Computed values

Calculations on a (100)-oriented surface of tetragonal Ta-W compound Ta4W [I4/m] (slab thickness = 10.9 Å) with GAM yield an average DOS within approximately ±0.2 eV of the Fermi level of 0.997 states/eV per atom.

Calculations on tetragonal silver uranium fluoride Ag2UF8 [I4/mmm] with LDA+U+SOC yield a cell volume per atom of 15 Å3/atom.

With hybrid DFT (HSE06), we obtain for hexagonal Nb-Pt-Al compound Nb2PtAl3 [P6_3/mmc] an average DOS within approximately ±0.4 eV of the Fermi level of 0.306 states/eV per atom.

Calculations on monoclinic thallium zinc tin sulfide Tl2ZnSnS4 [C2] with DFT (PBEsol) yield a directional harmonic mean hole mass ⟨1/mh*⟩⁻¹ of 0.655 m₀.